Calculations on a mercury atom occupying a titanium lattice site in rutile titanium dioxide (space group No. 136) (N↑ − N↓ equivalent to 0 μB at q = 0 and 1 μB at q = -1, higher-lying local minimum at q = 0) with DD-r²SCAN (remark: one charge is never the lowest (negative U); depends on the cell's size; such values missed their lab check) yield a vertical emission energy if radiative (electron capture at charge 0) of 1.65 eV.
Calculations on the complex formed by lithium at an interstitial site and a titanium atom occupying a hafnium lattice site in m-hafnium oxide (spin state with total moment 0 μB for defect charge +1 and 1 μB for defect charge 0) with r²SCAN (remark: such energies were too low in their lab check) yield a vertical emission energy if radiative (electron capture at charge +1) of 0.75 eV and a vertical photoionization energy (electron release from charge 0) of 2.56 eV.
With HSE, we obtain for a sodium atom occupying an indium lattice site in bixbyite indium oxide (space group No. 206) (In site, CN = 6 (O), d$_{avg}$ = 2.19 Å, M = 1 μB (q = +1), 0 μB (q = 0)) (remark: the same atoms are lower as another defect; such energies were too low in their lab check) a vertical emission energy if radiative (electron capture at charge +1) of 1.01 eV.
With HISS, we obtain for a nitrogen atom occupying an oxygen lattice site in hexagonal lanthanum oxide (space group No. 164) (N↑ − N↓ equivalent to 0 μB at q = +7 and 1 μB at q = +6, higher-lying local minimum at q = +7) (remark: it has rearranged away from the named sites; a lower electronic state was found; one charge is never the lowest (negative U); an unsure charge correction; such values missed their lab check) a vertical emission energy if radiative (electron capture at charge +7) of 3.78 eV.
Calculations on As on O's site in wurtzite ZnO (space group P63mc) (net spin 1 μB at charge +2 and 2 μB at charge +1, in a metastable form at charge +2) with HSE (remark: one charge is never the lowest (negative U); a lower electronic state was found; such energies were too low in their lab check) yield a vertical emission energy if radiative (electron capture at charge +2) of 1.59 eV and a vertical photoionization energy (hole release from charge +2) of 0.96 eV.
With HISS, we obtain for the complex formed by a nitrogen vacancy and a carbon atom occupying a nitrogen lattice site in beta-silicon nitride (3-fold Si-coordinated N site (mean distance 1.74 Å) and 3-fold Si-coordinated N site (mean distance 1.74 Å), total magnetic moment 1 μB for q = -1 and 0 μB for q = -2, metastable configuration for q = -1) (remark: the pair isn't bound at some charges; such values missed their lab check) a vertical emission energy if radiative (electron capture at charge -1) of 1.39 eV, a vertical photoionization energy (electron release from charge -2) of 3.51 eV, a vertical emission energy if radiative (hole capture at charge -2) of 3.12 eV and a vertical photoionization energy (hole release from charge -1) of 5.23 eV.
Calculations on Zn on Si's site in zinc-blende SiGe (space group F-43m) (an ordered alloy, net spin 1 μB at charge -1 and 0 μB at charge -2) with DD-r²SCAN (remark: such values missed their lab check) yield a vertical emission energy if radiative (electron capture at charge -1) of 0.60 eV and a vertical photoionization energy (hole release from charge -1) of 0.50 eV.
Calculations on the complex formed by carbon at an interstitial site and substitutional bismuth in silicon (Si) (spin state with total moment 1 μB for defect charge 0 and 0 μB for defect charge -1) with HSE (remark: such energies were too low in their lab check) yield a vertical emission energy if radiative (electron capture at charge 0) of 0.25 eV, a vertical photoionization energy (electron release from charge -1) of 0.45 eV, a vertical emission energy if radiative (hole capture at charge -1) of 0.69 eV and a vertical photoionization energy (hole release from charge 0) of 0.89 eV.
With HISS, we obtain for Sb on Hf's site in HfZrO4 (space group Pc) (net spin 0 μB at charge -3 and 1 μB at charge -4, in a metastable form at charge -4) (remark: one charge is never the lowest (negative U); the same atoms are lower as another defect; the host also self-traps holes; such values missed their lab check) a vertical emission energy if radiative (hole capture at charge -4) of 4.59 eV.
With HISS, we obtain for Si on Hf's site in HfSiO4 (space group I41/amd) (net spin 1 μB at charge +1 and 0 μB at charge 0) (remark: the same atoms are lower as another defect; such values missed their lab check) a vertical emission energy if radiative (electron capture at charge +1) of 5.51 eV and a vertical photoionization energy (hole release from charge +1) of 2.70 eV.
Calculations on a nitrogen atom occupying an oxygen lattice site in cubic yttrium oxide (spin state with total moment 1 μB for defect charge +2 and 0 μB for defect charge +1) with HSE (remark: one charge is never the lowest (negative U); the spin is unsure; the host also self-traps holes; such energies were too low in their lab check) yield a vertical emission energy if radiative (hole capture at charge +1) of 0.72 eV and a vertical photoionization energy (hole release from charge +2) of 3.35 eV.
Calculations on Ge on Ga's site next to Li on Ga's site in wurtzite GaN (space group P63mc) (net spin 2 μB at charge +1 and 1 μB at charge 0) with HISS (remark: such values missed their lab check) yield a vertical emission energy if radiative (electron capture at charge +1) of 2.49 eV and a vertical photoionization energy (hole release from charge +1) of 1.57 eV.